{"formula": "interstitially segregated B at the Σ3 (111)[1-10] STGB in bcc W", "case": "one B atom per 0.17 nm² of GB area, tension normal to the GB at 0 K, lateral lattice parameters fixed, 30-site bicrystal, minimum width 4.5 Å, GB spacing 14 Å", "xc": "RPBE", "remark": "not checked against measurements; too small to tell from the scatter between runs", "relative change in ideal tensile strength, (σ_max − σ_max(clean GB))/σ_max(clean GB) [%]": -1.6}